Computed values

formula & system & method & remark & segregation energy from a substitutional site in bulk Al (negative if bound) [eV] \\
\hline
Al(Ti) Σ11 (332)/[1$\bar{1}$0] symmetric tilt grain boundary, fcc Al host with Ti at the boundary & substituting on the most compressed Al site, one solute atom per 1.12 nm² & r²SCAN & this method missed its lab check; may depend on the cell's size & -0.05 \\